At the MACE-MPA-0 (machine-learned potential) level, Ni₈N [Fm3̄m] (+1.5% uniaxial strain parallel to [001]) shows a strain-induced change in total energy of 1.223 meV atom⁻¹ and a σ_uniaxial (tensile > 0) of 2.554 GPa. According to DFT-PBEsol, delafossite LaCuO2 [R-3m] (+1.6% biaxial strain in the (10-10) plane) has a strain-induced change in total energy of 5.102 meV atom⁻¹ and an average in-plane normal stress (+ tensile, − compressive) of 2.979 GPa.